Computed values

## Ta2MoCN2 (Pm)
PBEsol results
ΔH_f: -0.8 eV atom⁻¹

## LaNiSb (P6_3/mmc, #194)
HSE06 results
remark: doubtful: it includes the strain energy of another functional's geometry
ΔH_f: -1.1 eV atom⁻¹